Simulation summary

B2GP-PLYP-D3(BJ)//ωB97X-D3(BJ) run on gas-phase dissociative ionization e⁻ + AlH(NEtMe) → Al(NEtMe) + H⁺ + 2 e⁻ (remark: not checked against measurements) finished: thermochemical threshold energy at 0 K = 15.31 eV
r2SCAN run on 4H-SiC (P63mc) with N on 2.08% of the C sites (1.0×10²¹ cm⁻³), periodic array of neutral dopants, site beside 4 Si (quasi-cubic), at the undoped r2SCAN lattice, site symmetry 3m, no spin-orbit coupling (remark: not checked against measurements; another form is close in energy, and other methods may prefer it) finished: dopant scattering potential for electrons (rms matrix element times cell volume, between states 1.18 Å⁻¹ apart and 0.00 eV from the band edge) = 59 eV Å³